PBEsol+DMFT run on Co2AgCu2 (R3m) finished: largest local d moment surviving at long times in the paramagnet = 1.289 μB, maximum equal-time d-shell moment = 1.756 μB
PBEsol+DMFT run on MnGeS4 (C2/m), 2D sheet, 2 layers thick finished: largest local d moment surviving at long times in the paramagnet = 2.987 μB, maximum equal-time d-shell moment = 3.244 μB
PBEsol+DMFT run on RbNiBr3 (rubidium nickel tribromide) (P63/mmc) (remark: not the ground state) finished: largest local d moment surviving at long times in the paramagnet = 1.878 μB, maximum equal-time d-shell moment = 1.911 μB
PBEsol+DMFT run on MnZnGa2 (P4/mmm), Mg substituting for Mn, 1 in 8 finished: largest local d moment surviving at long times in the paramagnet = 2.864 μB, maximum equal-time d-shell moment = 3.149 μB
PBEsol+DMFT run on L12 Ni3Ge (Pm-3m), As substituting for Ge, 25% As finished: largest local d moment surviving at long times in the paramagnet = 0.074 μB, maximum equal-time d-shell moment = 1.004 μB
PBEsol+DMFT run on Mn3Ni2 (P4/mmm) finished: largest local d moment surviving at long times in the paramagnet = 3.610 μB, maximum equal-time d-shell moment = 3.747 μB
PBEsol+DMFT run on Ga2CoFe4 (R-3m), osmium substitutional on iron (next to 3 Co, 7 Fe and 4 Ga), sublattice concentration 1/16 finished: largest local d moment surviving at long times in the paramagnet = 2.109 μB, maximum equal-time d-shell moment = 2.498 μB
PBEsol+DMFT run on ZnCu5O8 (I-4m2), lithium substitutional on copper (4-fold site), sublattice concentration 1/10 finished: largest local d moment surviving at long times in the paramagnet = 1.257 μB, maximum equal-time d-shell moment = 1.535 μB
PBEsol+DMFT run on SnAgPd2 (Fm-3m) finished: largest local d moment surviving at long times in the paramagnet = 0.019 μB, maximum equal-time d-shell moment = 0.652 μB, mass enhancement m*/m = 1.015
PBEsol+DMFT run on CrN2 (chromium dinitride) (P63/mmc) finished: largest local d moment surviving at long times in the paramagnet = 0.000 μB, maximum equal-time d-shell moment = 1.823 μB
PBEsol+DMFT run on CoPdNi (C2/m), (100) surface, 10.6 Å film finished: largest local d moment surviving at long times in the paramagnet = 1.610 μB, maximum equal-time d-shell moment = 1.878 μB, mass enhancement m*/m = 4.666
PBEsol+DMFT run on RuSn2 (I4/mcm), W substituting for Sn, 25% W finished: largest local d moment surviving at long times in the paramagnet = 0.053 μB, maximum equal-time d-shell moment = 1.465 μB
PBEsol+DMFT run on RuTa2N3 (10-10) (P-62m), d_slab = 8.9 Å finished: largest local d moment surviving at long times in the paramagnet = 0.212 μB, maximum equal-time d-shell moment = 1.567 μB, mass enhancement m*/m = 1.156
PBEsol+DMFT run on Rh2Ni (P-3m1) finished: largest local d moment surviving at long times in the paramagnet = 0.323 μB, maximum equal-time d-shell moment = 1.307 μB, mass enhancement m*/m = 1.631
PBEsol+DMFT run on Mg2CrCo3S8 (R-3m), neutral S-on-Mg antisite, 28-atom cell (remark: not the ground state) finished: largest local d moment surviving at long times in the paramagnet = 3.088 μB, maximum equal-time d-shell moment = 3.309 μB
PBEsol+DMFT run on gamma-molybdenum monocarbide, nitrogen substitutional on carbon, sublattice concentration 1/18 finished: largest local d moment surviving at long times in the paramagnet = 0.029 μB, maximum equal-time d-shell moment = 1.708 μB
PBEsol+DMFT run on Pd5Cu2 (C2/m) finished: largest local d moment surviving at long times in the paramagnet = 0.092 μB, maximum equal-time d-shell moment = 0.672 μB, mass enhancement m*/m = 1.135
PBEsol+DMFT run on CoCu5Al (I4mm) finished: largest local d moment surviving at long times in the paramagnet = 1.295 μB, maximum equal-time d-shell moment = 1.725 μB, mass enhancement m*/m = 3.857
PBEsol+DMFT run on Sn2FeY6 (P-62m) finished: largest local d moment surviving at long times in the paramagnet = 0.329 μB, maximum equal-time d-shell moment = 1.929 μB, mass enhancement m*/m = 1.075
PBEsol+DMFT run on RuV, thin (110)-oriented layer, roughly 8 Å in thickness, outermost Ru sites occupied by Fe finished: largest local d moment surviving at long times in the paramagnet = 0.622 μB, maximum equal-time d-shell moment = 2.098 μB, mass enhancement m*/m = 1.530
PBEsol+DMFT run on Al6RhIr (C2/m) finished: largest local d moment surviving at long times in the paramagnet = 0.027 μB, maximum equal-time d-shell moment = 1.110 μB, mass enhancement m*/m = 1.008
PBEsol+DMFT run on GdFeSi (P4/nmm) finished: largest local d moment surviving at long times in the paramagnet = 0.298 μB, maximum equal-time d-shell moment = 1.705 μB, mass enhancement m*/m = 1.261
PBEsol+DMFT run on antiperovskite SnCo3C, boron substitutional on carbon, sublattice concentration 1/7 finished: largest local d moment surviving at long times in the paramagnet = 0.279 μB, maximum equal-time d-shell moment = 1.420 μB
PBEsol+DMFT run on spinel mercury chromium selenide, neutral antisite selenium on the mercury sublattice, 28-atom host supercell finished: largest local d moment surviving at long times in the paramagnet = 3.285 μB, maximum equal-time d-shell moment = 3.497 μB